First-principles data

r2SCAN on HSE06 geometries predicts that a nitrogen–aluminum divacancy in aluminium nitride (charge +3, spin 3/2, about Cs symmetry, nucleus: Al with 4 N at 1.87 to 1.89 Å, 1.89 Å from the atom with the most spin, mean of 2 alike, the higher in isotropic coupling's size of 2 such) (remark: a state with opposed spins is lower; the ground state is unsure; the isotropic part lacks core polarization) has an isotropic hyperfine parameter a for ²⁷Al of -9.76 MHz and a b(²⁷Al) = (A_∥ − A_iso)/2 of 0.23 MHz.
r2SCAN on HSE06 geometries gives zirconium replacing aluminum in sapphire (aluminum(III) oxide) (charge -1, spin 1, about C3 symmetry, nucleus: Al with 6 O at 1.84 to 1.97 Å, 4.76 Å from the atom with the most spin, mean of 3 alike) (remark: the isotropic part lacks core polarization) an isotropic hyperfine parameter a for ²⁷Al of 3.27 MHz and a b(²⁷Al) = (A_∥ − A_iso)/2 of 0.26 MHz.